{"formula": "Ag2Ba4O (010)", "sg": "P2_1/m", "case": "t_film = 11.7 Å", "xc": "HSE06", "near-Fermi-level density of states (DOS, window half-width ≈ 0.2 eV) [states/eV per atom]": 0.592}
{"formula": "Au4K4S7Se", "sg": "Imm2", "xc": "r2SCAN", "average volume per atom [A^3/atom]": 25.2}